DFT results

1. low-density a-InGaZnO4 model with ρ = 4.75 g·cm⁻³, Zn atom (bonded to 4 O at 1.94 to 2.04 Å), defect-free, quenched sample 3: HSE06 on r²SCAN geometries (remark: such values missed their lab check; a learned potential made the glass; the sign means little, as η is near 1) quadrupole coupling C_Q of ⁶⁷Zn 20.5 MHz